Calculated properties

At the r2SCAN level, an O atom (bonded to 2 In, 1 Ga and 1 Zn at 1.97 to 2.27 Å) in a-InGaZnO₄ cooled at a rate of 3 × 10¹² K/s (defect-free quenched configuration #1) (remark: such values missed their lab check; a learned potential made the glass) shows a NQCC C_Q for ¹⁷O of -1.80 MHz and an EFG tensor asymmetry of 0.89.